Simulation summary

## pristine Al(100) after an uptake of 6.3 Cl atoms nm⁻², recoil ejection of AlCl from the surface, kick along the outward normal to the group fragment of 1 Al and 1 Cl as a whole with ligands that it shared with its neighbours, which has 7 Al-Al and 1 Cl-Al bonds to the surface and whose Al lies 5.03 Å below the highest atom, 1.27 nm² cell at 0 K
r2SCAN molecular dynamics results
remark: not checked against measurements
outward kinetic energy left to the fragment of 1 Al and 1 Cl once it has escaped (estimated after a recoil of 4.885 eV): 0.25 eV
outward kinetic energy left to the fragment of 1 Al and 1 Cl once it has escaped (estimated after a recoil of 5.03 eV): 0.35 eV
outward kinetic energy left to the fragment of 1 Al and 1 Cl once it has escaped (estimated after a recoil of 5.333 eV): 0.54 eV
outward kinetic energy left to the fragment of 1 Al and 1 Cl once it has escaped (estimated after a recoil of 6.054 eV): 1.10 eV